Calculated properties

Within HSE06 + spin-orbit coupling, n-type conduction in magnesium hexafluorostannate (MgSnF6) (R-3) is found to have a thermopower at 900 K for a doping level of 1e+18 cm⁻³ of -582 uV/K, a thermopower at 900 K for a doping level of 1e+19 cm⁻³ of -384 uV/K, a thermopower at 900 K for a doping level of 1e+20 cm⁻³ of -196 uV/K and a thermopower at 900 K for a doping level of 1e+21 cm⁻³ of -60 uV/K.